Computed values

Compound & System & Theory & Remark & Reaction energy (each species adsorbed separately) [eV] \\
\hline
reaction Ru(dmbd)(CO)3* + O* → Ru(CH3C(CH)C(CH2)CH3)(CO)3* + OH* on Ru(0001) & dmbd: 2,3-dimethylbutadiene & rev-vdW-DF2 & this method puts whole depositions too far uphill; a ligand is bound by another atom than usual & 0.40 \\